Q: What does r²SCAN+rVV10 give for CaCu4Al8 (space group I4/mmm)?
A: The atomic volume is 15.0 Å^3/atom.